First-principles data

According to PET-OMat-S (machine-learned potential), Ni$_{2}$Cu$_{3}$Al (space group Pm) has a volume of 11.9 A^3/atom.
According to GGA-PBEsol, RbKAl$_{2}$F$_{8}$ (space group Cmmm) has a calculated direct gap E$_{g}$,dir of 7.135 eV.
At the PET-OMat-S (machine-learned potential) level, RhCuAl$_{4}$ (space group P4/mmm) (at p = 5 GPa) shows a volume of 16.0 A^3/atom.
According to r²SCAN, SnCO$_{4}$ (space group R-3m) has an E$_{form}$ of -0.95 eV atom⁻¹.